[r2SCAN+rVV10] RbCdIn2Cl5 [I4/mcm, No. 140]: mean atoms-in-molecules (AIM) charge on Rb = 0.87 e, mean atoms-in-molecules (AIM) charge on Cd = 1.13 e, mean atoms-in-molecules (AIM) charge on In = 0.80 e, mean atoms-in-molecules (AIM) charge on Cl = -0.72 e
[r²SCAN] Pd6PtSi [R-3, No. 148]: Pd-site Vzz = 7.61 ×10²¹ V/m², ηQ(Pd) = 0.15, Pd quadrupolar coupling constant CQ (absolute value) = 122 MHz, frequency of the uppermost Pd NQR line = 36.3 MHz, Si-site Vzz = -2.34 ×10²¹ V/m², ηQ(Si) = 0.00
[r²SCAN] Rb3Cd4F12 [Im-3m, No. 229]: Rb-site Vzz = 1.67 ×10²¹ V/m², ηQ(Rb) = 0.00, Rb quadrupolar coupling constant CQ (absolute value) = 5.38 MHz, frequency of the uppermost Rb NQR line = 2.69 MHz, Cd-site Vzz = 2.56 ×10²¹ V/m², ηQ(Cd) = 0.00
[r²SCAN] HfRhPdZn [I-4m2]: closest Hf–Pd contact distance = 2.74 Å, closest Hf–Rh contact distance = 2.74 Å, closest Rh–Zn contact distance = 2.74 Å
[r²SCAN] ScIrSi2 [Pnma]: ρλ product along the least favorable axis = 163 ×10⁻¹⁶ Ω m²
[r2SCAN+rVV10] Bi2SeSI2 [Pm, No. 6]: Se-site Vzz = -4.75 ×10²¹ V/m², ηQ(Se) = 0.15, S-site Vzz = -3.55 ×10²¹ V/m², ηQ(S) = 0.41, S quadrupolar coupling constant CQ (absolute value) = 5.95 MHz, frequency of the uppermost S NQR line = 3.06 MHz
[r2SCAN with spin–orbit coupling] C13H18O2S5 [C2/c, No. 15]: valence-band spin splitting Δv = 0.00 meV, spin-splitting parameter α of the valence band = 0.00 eV Å, conduction-electron spin splitting = 0.00 meV, conduction-band spin-splitting coefficient α = 0.00 eV Å
[r²SCAN] Y5Ag4Al [P4/mmm, No. 123]: unscreened Drude plasma energy = 3.68 eV, minimum principal-axis bare plasma energy ħω_p,min = 2.59 eV, first (lowest) plasmon energy = 11.60 eV, LSPR quality factor −ε′/ε″ (λ = 633 nm) = 0.29, solar absorptance αs (opaque) = 42 %, daylight transmission at 10 nm thickness = 39 %
[r²SCAN] TlReF6 [R-3m, No. 166]: hole effective mass in the ab plane = 6.9 m0, mh* (∥ c) = 14 m0
[r2SCAN+rVV10] NaAgHgCl4 [Imma, No. 74]: computed Eg^dir (with SOC) = 1.31 eV
[r²SCAN] Pt2HfGa [P63/mmc, No. 194]: ρλ product along the least favorable axis = 33.6 ×10⁻¹⁶ Ω m²
[r²SCAN] Sr3Mg7Zn4 [C2/m, No. 12]: closest Mg–Zn contact distance = 2.80 Å, closest Sr–Zn contact distance = 3.34 Å
[r2SCAN shifted to the HSE06 gap with spin–orbit coupling] K2PbZrTe4 [P2/m, No. 10]: long-wavelength index of refraction = 3.22, ε∞ = 10.3, index of refraction n for 589 nm light = 2.67, long-wavelength birefringence = 0.784, birefringence at 589 nm = 0.619, direct absorption onset at α = 1 μm⁻¹ = 0.93 eV
[r²SCAN] NaMg2V3O10 [P-1, No. 2]: modulus of rigidity = 38.8 GPa, Young modulus = 99.7 GPa, Poisson coefficient = 0.29, ρ = 3.18 g/cm3, B = 76.6 GPa, universal anisotropy index A^U = 0.37
[r2SCAN+U shifted to the HSE06 gap] ZnNi2TeO6 [Pnnm, No. 58]: index of refraction along a at a wavelength of 589 nm = 2.04, RI at 589 nm (along b) = 2.08, RI at 589 nm (along c) = 2.03
[r2SCAN+U] Ba2MnO4 [I4/mmm, No. 139]: electron effective mass m* = 0.43 m0
[r2SCAN+U] Ba3FeSbO7 [I4mm]: Fe-projected spin moment magnitude from a calculation with spin-orbit coupling = 3.84 Bohr magnetons
[r²SCAN] Ba2SrWO6 [P21/c, No. 14]: Sr quadrupolar coupling constant CQ (absolute value) = 14.0 MHz, frequency of the uppermost Sr NQR line = 2.24 MHz, W-site Vzz = 2.00 ×10²¹ V/m², ηQ(W) = 0.89
[r2SCAN+rVV10] C10H28ClN5O11S [C2, No. 5]: Pugh's ductility index (B/G) = 2.71, longitudinal sound velocity = 4.42 km/s, shear sound velocity = 2.20 km/s, average sound velocity = 2.47 km/s, Debye temperature (ΘD) = 362 K, minimum lattice thermal conductivity κ_min = 1.2 W/mK
[r²SCAN] MnSn [P6/mmm]: Mn 3d contribution to N(EF) in states per eV per Mn atom = 0.49, Sn 5s contribution to N(EF) in states per eV per Sn atom = 0.026, Sn 5p contribution to N(EF) in states per eV per Sn atom = 0.26
[r²SCAN] Mg6NiPt5 [Cmmm, No. 65]: modulus of rigidity = 62.4 GPa, Young modulus = 161 GPa, Poisson coefficient = 0.29, ρ = 10.7 g/cm3, B = 130 GPa, universal anisotropy index A^U = 1.0
[r²SCAN] La5Cu4GaAl15 [I4mm, No. 107]: mean atoms-in-molecules (AIM) basin volume for La = 22.9 Å³, mean atoms-in-molecules (AIM) basin volume for Cu = 25.5 Å³, mean atoms-in-molecules (AIM) basin volume for Ga = 28.5 Å³, mean atoms-in-molecules (AIM) basin volume for Al = 16.7 Å³
[r2SCAN+rVV10] BaVSe3 [Cmc21, No. 36]: local magnetic moment on V = 1.13 Bohr magnetons
[r²SCAN] Ta4V9 [R-3m, No. 166]: mean atomic volume = 15 Å³/atom